DFT results

β-Nb2C by PBEsol → bulk modulus 256 GPa
LaMg6Ge2 (P-3m1) by r2SCAN → volume 22.2 Å³ per atom
SrZrSe3 (Pnma) by HSE06 → complexity factor of the holes in HSE06 1.1, hole mass in HSE06, in the lightest direction 0.26 mₑ, hole mass in HSE06, in the heaviest direction 1.08 mₑ, least vertical distance from the holes' band to the next, near its edge, in HSE06 0.14 eV, assured complexity factor of the holes in HSE06 1.1, assured density-of-states mass of the holes in HSE06 0.43 mₑ
trigonal Ti2CrO6 (P-31m), (11-22)-oriented surface by r2SCAN+U+rVV10 → work function 6.41 eV